Computed values

GGA-PBEsol predicts that the point defect Va_Be^{0} in zinc-blende BePo (supercell of 32 atoms, under beryllium-rich conditions) has a formation energy E_f of 1.03 eV. GGA-PBEsol predicts that the point defect C_i^{0} in tetragonal SrMoNiP2 (strontium molybdenum nickel phosphide) (I-4m2, no. 119) (relative to the pure elements, supercell of 25 atoms) has a formation energy E_f of 1.12 eV.